Calculated properties

r2SCAN meta-GGA run on FeNi3 (Fmmm) finished: N(E) within ~0.4 eV of EF = 0.630 states/eV per atom, spin polarization near EF = -57.97 %, maximum local spin moment = 3.169 Bohr magnetons; vs experimental value: FeNi3 (phase not stated): ordered moment 2.97 μB (for Fe, ordered alloy, order about 0.9 assumed, neutron diffraction)
r2SCAN meta-GGA run on Ru2NiCu (P4/mmm), neutral Cu vacancy (V_Cu), simulation box of 36 atoms finished: N(E) within ~0.4 eV of EF = 1.181 states/eV per atom